Computed values

| crystal | symmetry | functional | density ρ [g cm⁻³] | decomposition energy (negative if stable) [meV/atom] | E$_{coh}$ [eV per atom] | electronic DOS g(E$_F$) [per eV per atom] |
|---|---|---|---|---|---|---|
| Li3C20Cl | Cmmm | DFT (r2SCAN) | 1.76 | 33 | 6.75 | 0.16 |